First-principles data

1. InGaZnO4 in a low-density amorphous state at 4.75 g/cm³, In atom (bonded to 6 O; to 5 O without the defect; 2.83 Å from the defect) at interstitial H (charge -1; as a hydroxyl; nearest metals In at 2.7 Å, In at 2.8 Å, In at 2.8 Å, Ga at 2.8 Å and Ga at 2.9 Å): HSE06 on r2SCAN geometries (remark: such values missed their lab check, which had only other elements; a learned potential made the glass; it may ionize in a larger cell; metals trap two of the electrons, and in HSE06 such forms are almost never as stable as charge +1; includes a lasting rearrangement of the glass) C_Q (e²qQ/h) of ¹¹⁵In 286 MHz
2. gas-phase reaction V(NEtMe)4 → VH(NEtMe)3 + MeN=CHMe: transition-state theory on PBE0-D3(BJ) (remark: not checked against measurements) log10 of the HPL rate constant k∞ in s⁻¹ at 200 °C -10.4, log10 of the HPL rate constant k∞ in s⁻¹ at 300 °C -6.3, log10 of the HPL rate constant k∞ in s⁻¹ at 400 °C -3.4
3. regular Si-Si bond with added 2 H near the interface of SiO2 on Si(001), 0.2 Å into the a-SiO2 from interface 2: r2SCAN (remark: one site in one model; one charge is only metastable; the passivant doesn't stay bonded at the defect; the defect moves or rebonds away from this site; the same calculation in HSE06 missed its lab check) +2/+1 trap level above the silicon valence band edge -0.29 eV, +1/0 trap level above the silicon valence band edge -1.50 eV
4. 2H-tungsten disulfide in P63/mmc, Cl at the S position (ClS): r2SCAN+rVV10 with HSE06 band edges (remark: this method missed its lab check) (+/0) donor level above the valence band 1.14 eV, (+/0) donor level below the conduction band 0.44 eV